r2SCAN gives Fe2 Ir5 Nb1 (No. 139) a magnetic moment per atom of 0.00 μB per atom. r²SCAN+rVV10 gives LiCaAs (P63/mmc) a ΔE_f of -1.21 eV per atom. In experiments on GeS (Pnma), the formation enthalpy is -69 kJ/mol (orthorhombic). r2SCAN gives alpha-germanium monosulfide a ΔE_f of -0.26 eV per atom. r2SCAN predicts that Bi1 Ge1 Te1 (No. 129) (wavelength: 250, thickness: 10) has a b* color value (+ yellow, − blue) of 0.00, a chroma in the L*a*b* color space of 1, a solar absorptance of a flat surface of 29 %, a daylight transmittance at a film thickness of 10 nm of 15 %, a width of the energy window where the principal components of Re ε differ in sign of 0.00 eV and a difference in %R between polarizations (λ = 250 nm) of 8 points.